Calculated properties

- Cd3HgSe4 [P-43m]: r2SCAN+rVV10 for the defects, against the other code's G0W0 band edges p-type pinning energy E_pin(p) − E_VBM(G₀W₀) 0.38 eV, n-type dopability limit E_C − E_F (E_C from one-shot GW) -0.98 eV